Q: What does r2SCAN give for a Ti$_{4}$TaAl$_{5}$(110) slab [No. 123] (film 7.9 angstroms in thickness)?
A: The E$_{surf}$ is 1.9 J/m².

Q: What does mBEEF give for the (110) surface of Y2CuGa [P4/mmm] (7.3 Å film)?
A: The E$_{vac}$ − E$_{F}$ is 3.5 eV.

Q: What does PBEsol give for YMn2Ga4(101) [I4/mmm, No. 139] (8.0 Å thick layer)?
A: The E$_{surf}$ is 1.4 J/m².

Task: estimate the AM05 result for carbon incorporated on the nitrogen sublattice in HfTiN [No. 156] (site fraction 1/9).
Answer: mean density of states in a window of roughly ±0.4 eV centred on E$_{F}$ 0.783 states/eV per atom

Q: What does HISS give for neutral titanium on the platinum site (site 3 of 3) in Ti$_{4}$CoPt$_{3}$Si$_{4}$ [No. 6] (24-atom supercell)?
A: The mean density of states in a window of roughly ±0.4 eV centred on E$_{F}$ is 0.367 states/eV per atom.

Q: What does rMS-RPBEl give for NiSnSb [No. 166]?
A: The mean density of states in a window of roughly ±0.2 eV centred on E$_{F}$ is 0.523 states/eV per atom.

Q: What does PBEsol give for a (100) thin film of LaRhPdSbAs (roughly 9 angstroms thick, using the ordered phase's crystallographic axes, outermost rhodium atoms replaced by nickel)?
A: The mean density of states in a window of roughly ±0.2 eV centred on E$_{F}$ is 0.565 states/eV per atom.

Q: What does r2SCAN give for indium incorporated on the germanium sublattice in Cr$_{2}$CoGe [No. 216] (site fraction 1/8) (remark: doubtful)?
A: The mean density of states in a window of roughly ±0.4 eV centred on E$_{F}$ is 0.512 states/eV per atom, the spin polarisation of the electronic states near the Fermi level is 80.43 %, the net spin magnetisation per cell is 7.441 μ_B and the maximum atom-resolved spin moment is 2.909 μ_B.

Task: estimate the PBEsol result for a rubidium silver bismuth chloride(100) slab [No. 87] (film 14.6 angstroms in thickness).
Answer: calculated E$_{g}$ (direct) 2.109 eV

Q: What does TASK give for a nanosheet of InGaSeTe [No. 156] (3L) (remark: doubtful)?
A: The conduction band minimum below the vacuum level is 4.6 eV.

Q: What does r²SCAN+SOC give for a Sc$_{2}$Pd$_{2}$Sn(100) slab [No. 127] (film 11.2 angstroms in thickness)?
A: The mean density of states in a window of roughly ±0.2 eV centred on E$_{F}$ is 0.499 states/eV per atom.

Q: What does LDA give for a neutral vacant germanium site in InSbGeTe$_{4}$ [No. 160] (28-atom supercell, elemental reference states) (remark: doubtful: it includes the strain energy of another functional's geometry)?
A: The defect formation energy is 1.1 eV.